Calculated properties

compound & system & functional & remark & log10[uptake rate on Ru(0001) / uptake rate on SiOCH] at 150 °C & log10[uptake rate on Ru(0001) / uptake rate on SiOCH] at 250 °C & log10[uptake rate on Ru(0001) / uptake rate on SiOCH] at 350 °C \\
\hline
Ru(0001) (bare) versus SiOCH, represented by methylated amorphous SiO₂ with 2.8 Si–CH₃ and 1.4 OH per nm² & initial uptake of RuO4 after the inhibitor 1,2,4-triazole (100 Pa; a layer with a one-molecule gap in each cell wherever it stays), under 10 Pa of precursor & transition-state theory on r²SCAN+rVV10 (no better than guessing on published processes) & this method missed its lab check on sticking probabilities; first steps on ideal surfaces, not a film's selectivity; one patch of a glass that a learned potential made; the slab may have a lower form; this approach missed its lab check on selectivity; uptake on Ru(0001) may be too high; uptake on SiOCH may be too low & 13.2 & 11.5 & 10.2 \\